Calculations on benitoite (TiBaSi3O9) with G0W0 from r2SCAN yield a calculated Eg,dir − Eg (G0W0, no excitonic effects) of 0.03 eV.
Calculations on hexagonal ScGaO3 (scandium gallium oxide) (space group P63cm) with G0W0 from r2SCAN yield a calculated Eg,dir − Eg (G0W0, no excitonic effects) of 0.08 eV.
Calculations on tetragonal GaAlSb2 (gallium aluminum antimonide) (space group P-4m2) with G0W0 from r2SCAN yield a calculated Eg,dir − Eg (G0W0, no excitonic effects) of 0.15 eV.
With G0W0 from r2SCAN, we obtain for orthorhombic Sr-Ca-Sn compound SrCaSn (space group Pnma) a calculated Eg,dir − Eg (G0W0, no excitonic effects) of 0.00 eV.